{"formula": "regular As-As bond with added H and F near the interface of Al2O3 on As-terminated In0.5Ga0.5As(001)", "case": "1.2 Å deep in In0.5Ga0.5As, interface 1, top As-terminated In0.5Ga0.5As(001)/Al2O3 interface", "xc": "HISS", "remark": "one site in one model; one charge is only metastable; includes a wider rearrangement of the stack; the same calculation in HSE06 missed its lab check", "E(+1/0) − EV, with EV of In0.5Ga0.5As [eV]": -0.12, "E(0/-2) − EV, with EV of In0.5Ga0.5As [eV]": 1.38}
{"formula": "an As vacancy near the interface of pseudomorphic In0.5Ga0.5As on InP(001)", "case": "9.6 Å into the In0.5Ga0.5As from interface 2, at a site bonded to 2 Ga + 2 In", "xc": "HISS", "remark": "one site in one model; one charge is only metastable; the same calculation in HSE06 missed its lab check", "E(+3/+1) − EV, with EV of In0.5Ga0.5As [eV]": -0.09, "E(+2/+1) − EV, with EV of In0.5Ga0.5As [eV]": -0.37, "E(+1/0) − EV, with EV of In0.5Ga0.5As [eV]": 0.99}
{"formula": "an As vacancy near the interface of pseudomorphic In0.5Al0.5As on In0.5Ga0.5As(001)", "case": "8.1 Å into the In0.5Al0.5As from interface 2, at a site bonded to 2 Al + 2 In", "xc": "HISS", "remark": "one site in one model; one charge is only metastable; the same calculation in HSE06 missed its lab check", "E(+1/0) − EV, with EV of In0.5Ga0.5As [eV]": 1.08, "E(+1/-1) − EV, with EV of In0.5Ga0.5As [eV]": 1.03, "E(0/-1) − EV, with EV of In0.5Ga0.5As [eV]": 0.99}